Simulation summary

According to B3LYP-D4/C-PCM, the third transition state in the aqueous cleavage of the Hf-O bond of Hf(OH)3-OY(OH)2(H2O) (a cluster model of doped or mixed HfO2) by H3PO4 (3 further explicit waters, etchant at 1 mol/L, a path on which the metal first binds the new group; at this point: Hf-O breaks) has a Hf-O distance (bond to the leaving group) of 2.734 Å and a magnitude of the imaginary frequency of 179 cm-1.
According to ωB97X-D3(BJ), the transition state of the gas-phase reaction Hf(CH3)2Cp2 + HOSiH2OSiH2OH → Hf(OSiH2OSiH2OH)(CH3)2Cp + CpH (singlet path, step 1 of 2; path: direct proton transfer from the second OH; second reactant: a molecular model of a pair of neighbouring silanols; surface modeled: silica) has a Hf-O distance (bond that the reaction forms) of 2.41 Å, a Hf-O Mayer bond order (bond that the reaction forms) of 0.28, a H-C distance (bond that the reaction forms) of 1.40 Å, a H-C Mayer bond order (bond that the reaction forms) of 0.49, a H-O distance (bond that the reaction forms) of 2.72 Å and a H-O Mayer bond order (bond that the reaction forms) of 0.00.
At the B3LYP-D4/C-PCM level, the first intermediate in the aqueous cleavage of the Hf-O bond of Hf(OSiH3)2(OH)-OSiH3 (a cluster model of a silicate of Hf) by HF with H3O⁺ (3 further explicit waters, etchant at 1 mol/L, its parts already together, a path on which the metal first binds the new group; at this point: with the bond whole and a new group other than water on the metal) shows a Hf-O distance (bond to the leaving group) of 2.129 Å, a Hf-F distance (new bond) of 2.005 Å and an angle between the new bond and the bond to the leaving group of 167 degrees.
At the B3LYP-D4/C-PCM level, the transition state in the aqueous cleavage of the Hf-O bond of Hf(OH)F2-OHf(OH)3 (a cluster model of HfO2) by water (3 further explicit waters, in pure water, hydrolysis; at this point: Hf-O breaks) shows a Hf-O distance (bond to the leaving group) of 3.226 Å and a magnitude of the imaginary frequency of 93 cm-1.